DFT-LDA gives InVN2Cl2 [Cm] ((100) plane strained biaxially by -3%) an average volume per atom of 16.8 A^3/atom.
DFT (PBE) gives WVO4 [P21/c] (+0.8% biaxial strain in the (010) plane) a mean density of states in a window of roughly ±0.4 eV centred on EF of 0.544 states/eV per atom, a spin polarization near EF of 31.58 %, a maximum site-projected spin moment of 1.876 μB, a ΔE vs. the undeformed cell of 0.747 meV atom⁻¹ and an average in-plane stress (tensile positive) of 1.712 GPa.
DFT (PBEsol) predicts that RuNiGeSi [P21] has a cell parameter a of 4.633 Å, a lattice parameter b of 4.635 Å, a lattice constant c of 4.694 Å, a density ρ of 8.582 g/cm^3, a mean NN distance of 2.398 Å and a lattice parameter β (conventional cell) of 90.41 deg.
PET-OMat-S (machine-learned potential) predicts that Si7C [P-43m] ([110]–[001] shear strain: +1.8%) has a ΔE vs. the undeformed cell of 1.421 meV atom⁻¹ and a tangential stress of 1.438 GPa.
AM05 gives Cu2HgPbTe4 [I-42m] an average volume per atom of 31.3 A^3/atom.
PBE+U gives K2Fe3O4 [C2/c] a cell parameter a of 14.77 Å, a lattice parameter b of 6.511 Å, a lattice constant c of 5.932 Å and a lattice parameter β (conventional cell) of 103.1 deg.
DFT-LDA gives BAl3N4 [P-43m] an average volume per atom of 9.0 A^3/atom.
DFT-LDA predicts that Ni2PAsSe6 [Cm] ((001) plane strained biaxially by -2.4%) has a mean density of states in a window of roughly ±0.2 eV centred on EF of 0.650 states/eV per atom, a ΔE vs. the undeformed cell of 11.73 meV atom⁻¹ and an average in-plane stress (tensile positive) of -4.125 GPa.
DFT (PBEsol) gives CaF2-type cobalt disilicide (ε_biax = -1.5% in the (111) plane, all other strains zero) a wavenumber of the lowest-lying optical phonon at the Brillouin zone centre (negative if imaginary) of 357.8 cm^-1.
DFT (PBEsol) gives cupric ferrite [Fd-3m] an average volume per atom of 9.3 A^3/atom.
r2SCAN meta-GGA predicts that CdZnS2 [P3m1] has an average volume per atom of 22.4 A^3/atom.
DFT (PBE) predicts that Ni3Cu3Sn2 [Pmm2] (at 2 GPa) has a longest Sn–neighbour distance in the first coordination sphere of 2.741 Å and a ΔV/V of -1.403 %.
DFT (PBEsol) predicts that rock salt lutetium monobismuthide ([111] axis strained uniaxially by -0.8%) has a wavenumber of the lowest-lying optical phonon at the Brillouin zone centre (negative if imaginary) of 119.9 cm^-1.
PBE+D3(BJ) gives MgZn6O7 [Imm2] a vt (polycrystal) of 2.707 km s⁻¹ and a Debye temperature from elastic constants of 395.9 K.
DFT (PBEsol) gives AlGa3Sb4 [P-43m] a heat of formation of -0.12 eV/atom.
Experimentally, CaF2 (fluorite, Fm-3m) has a band gap of 12.0 eV. SCAN predicts that calcium difluoride [P4/mmm] has a calculated band-gap energy of 5.77 eV.